DFT results

r²SCAN gives Ag1 Ca2 In1 Se4 [I-42m] a bulk elastic modulus of 40 GPa.
PET-OMat-S (machine-learned potential) gives Fe3PbGe2 [P6/mmm] a bulk elastic modulus of 111 GPa.
PET-OMAD-S (machine-learned potential) gives C5 Hf3 N1 Sc2 Y1 [P1] a bulk elastic modulus of 189 GPa.
PET-OMat-S (machine-learned potential) gives In2 Pd2 Rh1 Sn1 Y3 [Amm2] a bulk elastic modulus of 90 GPa.
PET-OMAD-S (machine-learned potential) predicts that Al2 As1 In3 N2 P2 [Pm] has a bulk elastic modulus of 88 GPa.
PET-OMat-S (machine-learned potential) predicts that Te1 Ti3 [Pm-3n] has a bulk elastic modulus of 104 GPa.
GGA-PBEsol predicts that La3CoGa3Ge2 [P-62m] has a bulk elastic modulus of 76 GPa.
GGA-PBEsol gives Rb2AlGaSe3S [P1] a bulk elastic modulus of 15 GPa.
GGA-PBEsol gives Ca1 Sn2 Te3 [Immm] a bulk elastic modulus of 45 GPa.
GGA-PBEsol predicts that ZnGaNS [Pmc21] has a bulk elastic modulus of 119 GPa.
GGA-PBEsol gives Mg2 Rh3 Si1 [Cmmm] a bulk elastic modulus of 161 GPa.
PET-OMAD-S (machine-learned potential) predicts that Ru1 Zn2 Zr3 [P4/mmm] has a bulk elastic modulus of 127 GPa.
PET-OMat-S (machine-learned potential) gives Cu1 Ga1 S3 Zn1 [Cm] a bulk elastic modulus of 72 GPa.
MACE-MPA-0 (machine-learned potential) gives As7 Mg4 P1 [P1] a bulk elastic modulus of 53 GPa.
r²SCAN predicts that Nb2 Sb2 Ti1 Zr3 [I4mm] has a bulk elastic modulus of 126 GPa.
SevenNet-0 (machine-learned potential) gives Ag1 F8 Ga1 Ni2 [Cmmm] a bulk elastic modulus of 91 GPa.